DFT results

Compound  Case  Functional  Remark  Result
the reaction MeCpH* → (MeCp)* + H* on Ir(100)  MeCpH: 1-methylcyclopentadiene  harmonic transition-state theory on RPBE//rev-vdW-DF2  -  log10(k_1/s⁻¹), forward step, T = 200 °C 10.7; log10(k_1/s⁻¹), forward step, T = 300 °C 11.3; log10(k_1/s⁻¹), forward step, T = 400 °C 11.6; log10 of the reverse reaction rate per site in s⁻¹ at unit coverages and 300 °C 3.9; log10 of the reaction probability per gas-surface collision at 300 °C 0.0
reaction Hf(CH3O)(MeCp)2(CH3)(NH3)* → Hf(CH3O)(MeCp)2(NH3)* + CH3* on Hf/N-terminated HfN(100)  -  harmonic transition-state theory on r2SCAN+rVV10//rev-vdW-DF2  the same calculation in rev-vdW-DF2 missed its lab check on barriers  log10(k_1/s⁻¹), forward step, T = 200 °C -0.9; log10(k_1/s⁻¹), forward step, T = 300 °C 1.5; log10(k_1/s⁻¹), forward step, T = 400 °C 3.2; log10 of the reverse reaction rate per site in s⁻¹ at unit coverages and 300 °C 5.2
reaction Mo(HN(CH3)2)(N(CH3)2)2(NH2)* → Mo(N(CH3)2)2(NH2)* + HN(CH3)2* on Mo/N-terminated β-Mo2N(001)  -  harmonic transition-state theory on r2SCAN+rVV10//rev-vdW-DF2  the same calculation in rev-vdW-DF2 missed its lab check on barriers; may include the slab's own magnetism; the program warned about an electronic state; only an estimate, as no saddle converged  log10(k_1/s⁻¹), forward step, T = 200 °C 7.0; log10(k_1/s⁻¹), forward step, T = 300 °C 8.2; log10(k_1/s⁻¹), forward step, T = 400 °C 9.0; log10 of the reverse reaction rate per site in s⁻¹ at unit coverages and 300 °C 3.1
Al(CH3)3Cl(ads) → Al(CH3)2Cl(ads) + CH3(ads) on Rh(100)  -  harmonic transition-state theory on optB88-vdW//rev-vdW-DF2  the same calculation in rev-vdW-DF2 missed its lab check on barriers; further bonds break past the saddle  log10(k_1/s⁻¹), forward step, T = 200 °C 11.9; log10(k_1/s⁻¹), forward step, T = 300 °C 12.0; log10(k_1/s⁻¹), forward step, T = 400 °C 12.1; log10 of the reverse reaction rate per site in s⁻¹ at unit coverages and 300 °C 2.5
AlH3(N(CH3)3)* → AlH3* + N(CH3)3* on Mo(110) precovered with 14.3 Al per nm²  surface cell area 1.12 nm²  harmonic transition-state theory on RPBE//rev-vdW-DF2  may be too fast, as any rise to the separated fragments isn't counted  log10(k_1/s⁻¹), forward step, T = 200 °C 9.3; log10(k_1/s⁻¹), forward step, T = 300 °C 10.1; log10(k_1/s⁻¹), forward step, T = 400 °C 10.7; log10 of the reaction probability per gas-surface collision at 300 °C -0.9
reaction Al(C2H5)(dmap)* → Al(dmap)* + C2H5* on Al-terminated NiAl(100)  dmap: 1-dimethylamino-2-propoxide  harmonic transition-state theory on rev-vdW-DF2  this method missed its lab check on barriers; the barrier may be far too high, as the path may not begin at the reactant's lowest pose; no saddle, as the path falls straight to the products  log10(k_1/s⁻¹), forward step, T = 200 °C 9.6; log10(k_1/s⁻¹), forward step, T = 300 °C 10.1; log10(k_1/s⁻¹), forward step, T = 400 °C 10.4; log10 of the reverse reaction rate per site in s⁻¹ at unit coverages and 300 °C 6.9
surface reaction AlH(CH3)2(ads) → Al(CH3)2(ads) + H(ads) on Al/Sc-terminated Al3Sc(111) initially covered with 5.2 I adatoms per nm²  surface cell area 1.16 nm²  harmonic transition-state theory on RPBE//rev-vdW-DF2  an adsorbed state may be short-lived  log10(k_1/s⁻¹), forward step, T = 200 °C 11.4; log10(k_1/s⁻¹), forward step, T = 300 °C 11.6; log10(k_1/s⁻¹), forward step, T = 400 °C 11.8
Ru(c-CH2CHCHCHCHCH)* → Ru* + c-CH2CHCHCHCHCH* on Ru(10-15)  -  harmonic transition-state theory on rev-vdW-DF2  this method missed its lab check on barriers; an adsorbate's ring lies on the surface, and has nearly left its metal; DFT didn't follow the whole path  log10(k_1/s⁻¹), forward step, T = 200 °C 1.4; log10(k_1/s⁻¹), forward step, T = 300 °C 3.4; log10(k_1/s⁻¹), forward step, T = 400 °C 4.7
SiBr3N(CH3)2* → SiBr2N(CH3)2* + Br* step on ZrSi2(021) with Si termination and axes c < a < b  -  harmonic transition-state theory on optB88-vdW//rev-vdW-DF2  the same calculation in rev-vdW-DF2 missed its lab check on barriers  log10(k_1/s⁻¹), forward step, T = 200 °C 9.6; log10(k_1/s⁻¹), forward step, T = 300 °C 10.1; log10(k_1/s⁻¹), forward step, T = 400 °C 10.4; log10 of the reverse reaction rate per site in s⁻¹ at unit coverages and 300 °C -3.7; log10 of the reaction probability per gas-surface collision at 300 °C -0.7
the reaction SiCl3N(CH3)2* → N(CH3)2* + SiCl3* on Si-terminated HfSi(210) (axes b < c < a)  -  harmonic transition-state theory on RPBE//rev-vdW-DF2  only an estimate, as no saddle converged; further bonds break past the saddle; the reactant is unbound in this method, so this means little  log10(k_1/s⁻¹), forward step, T = 200 °C 9.2; log10(k_1/s⁻¹), forward step, T = 300 °C 9.7; log10(k_1/s⁻¹), forward step, T = 400 °C 10.1
dissociation of adsorbed SiCl2OC(CH3)(CHC(CH3)(O)) into adsorbed acetylacetonate (acac) and adsorbed SiCl2 on the Co/Si-terminated (110) surface of CoSi2  acac: acetylacetonate  harmonic transition-state theory on rev-vdW-DF2  this method missed its lab check on barriers  log10(k_1/s⁻¹), forward step, T = 200 °C 7.8; log10(k_1/s⁻¹), forward step, T = 300 °C 8.7; log10(k_1/s⁻¹), forward step, T = 400 °C 9.3; log10 of the reverse reaction rate per site in s⁻¹ at unit coverages and 300 °C 10.4
SiF2N(CH3)2* dissociating to N(CH3)2* + SiF2* on Mo/Si-terminated tetragonal MoSi2 (110)  -  harmonic transition-state theory on optB88-vdW//rev-vdW-DF2  the same calculation in rev-vdW-DF2 missed its lab check on barriers  log10(k_1/s⁻¹), forward step, T = 200 °C 3.4; log10(k_1/s⁻¹), forward step, T = 300 °C 5.1; log10(k_1/s⁻¹), forward step, T = 400 °C 6.4; log10 of the reverse reaction rate per site in s⁻¹ at unit coverages and 300 °C 8.3
reaction SiF3CH3* → CH3* + SiF3* on Si/Ti-terminated C54-TiSi2(131) (axes a < b < c)  -  harmonic transition-state theory on RPBE//rev-vdW-DF2  DFT didn't follow the whole path  log10(k_1/s⁻¹), forward step, T = 200 °C -3.3; log10(k_1/s⁻¹), forward step, T = 300 °C -0.8; log10(k_1/s⁻¹), forward step, T = 400 °C 1.0; log10 of the reverse reaction rate per site in s⁻¹ at unit coverages and 300 °C 0.6; log10 of the reaction probability per gas-surface collision at 300 °C -15.5
reaction Co(iPr-amd)2* → Co(CH3CH(CH3)NC(CH3)NC(CH3)CH3)(iPr-amd)* + H* on Co/Si-terminated CoSi(100) precovered with 1.9 N(CH3)2 per nm²  1.56 nm² cell, iPr-amd: N,N'-diisopropylacetamidinate  harmonic transition-state theory on optB88-vdW//rev-vdW-DF2  the same calculation in rev-vdW-DF2 missed its lab check on clean surfaces' barriers; close to its periodic image, so may depend on the cell's size; the barrier may be far too high, as the path may not begin at the reactant's lowest pose; may be too fast, as any rise to the separated fragments isn't counted  log10(k_1/s⁻¹), forward step, T = 200 °C -8.5; log10(k_1/s⁻¹), forward step, T = 300 °C -4.7; log10(k_1/s⁻¹), forward step, T = 400 °C -2.1
reaction Ni(CO)4* → Ni(CO)3* + CO* on Si-terminated NiSi2(111) precovered with 5.2 CH3 per nm²  surface cell area 1.15 nm²  harmonic transition-state theory on optB88-vdW//rev-vdW-DF2  the same calculation in rev-vdW-DF2 missed its lab check on clean surfaces' barriers; may be too fast, as any rise to the separated fragments isn't counted  log10(k_1/s⁻¹), forward step, T = 200 °C 4.0; log10(k_1/s⁻¹), forward step, T = 300 °C 5.2; log10(k_1/s⁻¹), forward step, T = 400 °C 6.0
PH2* → PH* + H*, Al/Cu-terminated η2-CuAl(001), axes b < c < a  -  harmonic transition-state theory on optB88-vdW//rev-vdW-DF2  the same calculation in rev-vdW-DF2 missed its lab check on barriers  log10(k_1/s⁻¹), forward step, T = 200 °C 4.3; log10(k_1/s⁻¹), forward step, T = 300 °C 5.9; log10(k_1/s⁻¹), forward step, T = 400 °C 6.9; log10 of the reverse reaction rate per site in s⁻¹ at unit coverages and 300 °C 4.7
*SiH4 + *F → *SiH3 + *HF on tetragonal WSi2(112), Si-terminated, with 16.9 F/nm² preadsorbed  surface cell area 1.24 nm²  harmonic transition-state theory on rev-vdW-DF2  this method missed its lab check on clean surfaces' barriers; the surface itself rearranges; the layer rearranges into a lower form than its reference; the layer has a lower arrangement that the search missed; the layer rearranges into a higher form than its reference, and a lower one may exist; may include a further rebuilding of the surface  log10 of the forward reaction rate per site in s⁻¹ at unit coverages and 200 °C -13.9; log10 of the forward reaction rate per site in s⁻¹ at unit coverages and 300 °C -9.6; log10 of the forward reaction rate per site in s⁻¹ at unit coverages and 400 °C -6.6
the reaction AlH3I* → AlH2I* + H* on Al/Cu-terminated θ-CuAl2(101)  -  harmonic transition-state theory on optB88-vdW//rev-vdW-DF2  the same calculation in rev-vdW-DF2 missed its lab check on barriers; no saddle was found on the path  log10(k_1/s⁻¹), forward step, T = 200 °C 11.9; log10(k_1/s⁻¹), forward step, T = 300 °C 12.1; log10(k_1/s⁻¹), forward step, T = 400 °C 12.4; log10 of the reverse reaction rate per site in s⁻¹ at unit coverages and 300 °C 10.2
elementary step SiCl4* → SiCl3* + Cl* on the Si termination of Mo3Si(110) at 7.4 nm⁻² Br precoverage  surface cell area 1.35 nm²  harmonic transition-state theory on r2SCAN+rVV10//rev-vdW-DF2  the same calculation in rev-vdW-DF2 missed its lab check on clean surfaces' barriers; the saddle has no imaginary mode on a rigid slab; the layer rearranges into a higher form than its reference, and a lower one may exist; a lower path may have been missed; may be too fast, as any rise to the separated fragments isn't counted  log10(k_1/s⁻¹), forward step, T = 200 °C -17.1; log10(k_1/s⁻¹), forward step, T = 300 °C -12.1; log10(k_1/s⁻¹), forward step, T = 400 °C -8.5; log10 of the probability of reaction per impinging gas molecule at 300 °C, provided the layer does not block it -24.9
decomposition of surface-bound Rh(CH2CHCH2)(CO)2 to surface-bound Rh(CH2CCH2)(CO)2 and H on Si-terminated MnP-type RhSi(011) (b < a < c) bearing an I precoverage of 7.6 per nm²  surface cell area 1.58 nm²  harmonic transition-state theory on RPBE//rev-vdW-DF2  an adsorbed state may be short-lived; may be too fast, as any rise to the separated fragments isn't counted; the reactant is unbound in this method, so this means little  log10(k_1/s⁻¹), forward step, T = 200 °C -19.5; log10(k_1/s⁻¹), forward step, T = 300 °C -13.8; log10(k_1/s⁻¹), forward step, T = 400 °C -9.8
reaction W(C6H6)* → W(cyclo[CCHCHCHCHCH])* + H* on W(110)  -  harmonic transition-state theory on RPBE//rev-vdW-DF2  an adsorbate's ring lies on the surface, and has nearly left its metal  log10(k_1/s⁻¹), forward step, T = 200 °C 5.3; log10(k_1/s⁻¹), forward step, T = 300 °C 6.8; log10(k_1/s⁻¹), forward step, T = 400 °C 7.8; log10 of the reverse reaction rate per site in s⁻¹ at unit coverages and 300 °C 1.1
reaction Ni(CH2CHCH2)2* → Ni(CH2CHCH2)* + CH2CHCH2* on Ni-terminated δ-Ni2Si(100) (axes b < a < c) precovered with 4.8 I per nm²  surface cell area 1.05 nm²  harmonic transition-state theory on r2SCAN+rVV10//rev-vdW-DF2  the same calculation in rev-vdW-DF2 missed its lab check on clean surfaces' barriers; close to its periodic image, so may depend on the cell's size; the layer rearranges into a higher form than its reference, and a lower one may exist; may be too fast, as any rise to the separated fragments isn't counted  log10(k_1/s⁻¹), forward step, T = 200 °C 9.9; log10(k_1/s⁻¹), forward step, T = 300 °C 10.2; log10(k_1/s⁻¹), forward step, T = 400 °C 10.4
the reaction Ti(N(CH3)2)2Cl2* → Ti(N(CH3)2)2Cl* + Cl* on Al-terminated Al3Ti(110) precovered with 2.9 N(CH3)2 per nm²  1.4 nm² cell  harmonic transition-state theory on r2SCAN+rVV10//rev-vdW-DF2  the same calculation in rev-vdW-DF2 missed its lab check on clean surfaces' barriers; the layer rearranges into a higher form than its reference, and a lower one may exist; the barrier may be too high, as the path starts above the reactants' lowest state; may include the slab's own magnetism; the program warned about an electronic state; may be too fast, as any rise to the separated fragments isn't counted  log10(k_1/s⁻¹), forward step, T = 200 °C 5.7; log10(k_1/s⁻¹), forward step, T = 300 °C 6.8; log10(k_1/s⁻¹), forward step, T = 400 °C 7.5
cyclo[C(CH3)(SiCl2)CHCHCHCH]* → (MeCp)* + SiCl2* on the Sc/Si-terminated ScSi(010) surface (c < a < b setting)  -  harmonic transition-state theory on optB88-vdW//rev-vdW-DF2  the same calculation in rev-vdW-DF2 missed its lab check on barriers; the path may rise further; the barrier may be far too high, as the path may not begin at the reactant's lowest pose; only an estimate, as no saddle converged; further bonds break past the saddle  log10(k_1/s⁻¹), forward step, T = 200 °C 9.8; log10(k_1/s⁻¹), forward step, T = 300 °C 10.3; log10(k_1/s⁻¹), forward step, T = 400 °C 10.7; log10 of the reverse reaction rate per site in s⁻¹ at unit coverages and 300 °C -3.8
reaction AlH(CH3)2* → AlH(CH3)* + CH3* on Al-terminated Al3Ta(110) precovered with 3.6 N(CH3)2 per nm²  surface cell area 1.4 nm²  harmonic transition-state theory on r2SCAN+rVV10//rev-vdW-DF2  the same calculation in rev-vdW-DF2 missed its lab check on clean surfaces' barriers; the layer rearranges into a higher form than its reference, and a lower one may exist; only an estimate, as no saddle converged  log10(k_1/s⁻¹), forward step, T = 200 °C 10.5; log10(k_1/s⁻¹), forward step, T = 300 °C 11.0; log10(k_1/s⁻¹), forward step, T = 400 °C 11.3
reaction Ni(CH2CHCH2)* + H* → Ni* + CH3CHCH2* on Ni/Si-terminated NiSi(010) (axes b < a < c)  -  harmonic transition-state theory on r2SCAN+rVV10//rev-vdW-DF2  the same calculation in rev-vdW-DF2 missed its lab check on barriers  log10 of the forward reaction rate per site in s⁻¹ at unit coverages and 200 °C 1.6; log10 of the forward reaction rate per site in s⁻¹ at unit coverages and 300 °C 3.6; log10 of the forward reaction rate per site in s⁻¹ at unit coverages and 400 °C 5.0; log10 of the reverse reaction rate per site in s⁻¹ at unit coverages and 300 °C 3.0
the reaction Al(CH2CHCH2)Cl2* → AlCl2* + CH2CHCH2* on Al-terminated Ni2Al3(10-11)  -  harmonic transition-state theory on RPBE//rev-vdW-DF2  -  log10(k_1/s⁻¹), forward step, T = 200 °C 8.6; log10(k_1/s⁻¹), forward step, T = 300 °C 9.3; log10(k_1/s⁻¹), forward step, T = 400 °C 9.9; log10 of the reverse reaction rate per site in s⁻¹ at unit coverages and 300 °C 4.7; log10 of the reaction probability per gas-surface collision at 300 °C 0.0
the reaction Al(Cp)* → Al* + (Cp)* on Al-terminated D023-ZrAl3(110)  -  harmonic transition-state theory on rev-vdW-DF2  this method missed its lab check on barriers  log10(k_1/s⁻¹), forward step, T = 200 °C 6.4; log10(k_1/s⁻¹), forward step, T = 300 °C 7.5; log10(k_1/s⁻¹), forward step, T = 400 °C 8.3; log10 of the reverse reaction rate per site in s⁻¹ at unit coverages and 300 °C 7.0; log10 of the reaction probability per gas-surface collision at 300 °C 0.0
reaction Ru(C6H6)(chd)* → Ru(cyclo[CH2CHCHCHCHCH])(C6H6)* + H* on Al/Ru-terminated RuAl(110)  chd: 1,3-cyclohexadiene  harmonic transition-state theory on r2SCAN+rVV10//rev-vdW-DF2  the same calculation in rev-vdW-DF2 missed its lab check on barriers; the barrier may be too low, as DFT didn't follow the whole path; the slab's lower magnetic state isn't used  log10(k_1/s⁻¹), forward step, T = 200 °C 8.3; log10(k_1/s⁻¹), forward step, T = 300 °C 9.0; log10(k_1/s⁻¹), forward step, T = 400 °C 9.6; log10 of the reaction probability per gas-surface collision at 300 °C 0.0
decomposition of surface-bound CHCHCHC to surface-bound CCHCHC and hydrogen adatom on Pt(111)  -  harmonic transition-state theory on rev-vdW-DF2  this method missed its lab check on barriers  log10(k_1/s⁻¹), forward step, T = 200 °C 9.1; log10(k_1/s⁻¹), forward step, T = 300 °C 9.7; log10(k_1/s⁻¹), forward step, T = 400 °C 10.2; log10 of the reverse reaction rate per site in s⁻¹ at unit coverages and 300 °C 7.2
elementary step Ta(CH3OH)(CH3O)3(NH)(ad) → Ta(CH3O)3(NH)(ad) + CH3OH(ad) on ε-TaN(10-11) terminated by N atoms  -  harmonic transition-state theory on RPBE//rev-vdW-DF2  -  log10(k_1/s⁻¹), forward step, T = 200 °C 9.8; log10(k_1/s⁻¹), forward step, T = 300 °C 10.3; log10(k_1/s⁻¹), forward step, T = 400 °C 10.8; log10 of the reverse reaction rate per site in s⁻¹ at unit coverages and 300 °C 1.4
reaction SiH2I2* → SiHI2* + H* on Si-terminated PtSi(011) (axes b < a < c) precovered with 3.8 CH3 per nm²  surface cell area 1.58 nm²  harmonic transition-state theory on rev-vdW-DF2  this method missed its lab check on clean surfaces' barriers  log10(k_1/s⁻¹), forward step, T = 200 °C 10.3; log10(k_1/s⁻¹), forward step, T = 300 °C 10.6; log10(k_1/s⁻¹), forward step, T = 400 °C 10.8; log10 of the reverse reaction rate per site in s⁻¹ at unit coverages and 300 °C -1.0